Crystal  Space group  Method  Theoretical Eg [eV]
Pb2Pa2O7  #65  HSE06  3.21